Simulation summary

formula & system & method & remark & log10(rate on TiN(100) / rate on SiO$_2$) at 150 °C & log10(rate on TiN(100) / rate on SiO$_2$) at 250 °C & log10(rate on TiN(100) / rate on SiO$_2$) at 350 °C \\
\hline
clean TiN(100) vs. a-SiO$_2$ with 4.1 OH/nm² & initial uptake of tricarbonyl(trimethylenemethane)ruthenium after the inhibitor benzotriazole (100 Pa; a full layer wherever it stays), under 10 Pa of precursor & transition-state theory on r2SCAN+rVV10 (no better than guessing on published processes) & this method missed its lab check on sticking probabilities; first steps on ideal surfaces, not a film's selectivity; one patch of a glass that a learned potential made; the reference surface relaxed to a lower form; the slab has a lower form; this approach missed its lab check on selectivity; uptake on SiO2 is rough; uptake on TiN(100) is rough & -65.8 & -51.3 & -43.1 \\